At the r2SCAN+rVV10//rev-vdW-DF2 level, CH₃CH₂I* → C₂H₅* + I* on Mo(110) already carrying 10.7 × 10¹⁴ CO/cm² (1.12 nm² of surface per periodic cell) (remark: not checked against measurements) shows a reaction energy with each species adsorbed separately of -1.45 eV.

At the r2SCAN level, an O atom (bonded to 2 In and 1 Zn; to 2 In and 2 Zn without the defect; 2.73 Å from the defect) at an O vacancy with one H 2.5 Å away (charge -1; as H on metal; the missing O was bonded to 2 In and 2 Zn; the metals nearest to the vacant site are In at 1.6 Å, In at 1.9 Å, In at 2.5 Å, Zn at 2.5 Å and Zn at 2.8 Å) in amorphous InGaZnO_x (In/Ga/Zn molar ratio 5/1/6) (remark: such values missed their lab check; a learned potential made the glass; it may ionize in a larger cell; metals trap two of the electrons, and in HSE06 such forms are almost never as stable as charge +1; includes a lasting rearrangement of the glass) shows an electric quadrupole coupling constant C_Q of the O-17 nucleus of 2.52 MHz and a η (EFG) of 0.40.

At the r2SCAN with semicore states level, an O atom (bonded to 2 In and 2 Ga at 1.90 to 2.44 Å) in amorphous InGaZnO_x (In/Ga/Zn molar ratio 1/4/1) (quenched structure 7, no defects) (remark: such values missed their lab check; a learned potential made the glass) shows an electric quadrupole coupling constant C_Q of the O-17 nucleus of 3.64 MHz.

According to ωB97M-V/SMD//B3LYP-D4, the B-O bond of B(OH)F-OSi(OH)₃ (model cluster of borosilicate glass) cleaved in water by HF with added HCl (associative mechanism, 3 additional explicit waters, preformed etchant complex at 1 mol/L) (remark: this method missed its lab check; no saddle was found, so a constrained structure stands in for it) has a relative electronic energy of TS3 (B–O scission with H transfer, separated reactants = 0) of -54.1 kJ mol⁻¹.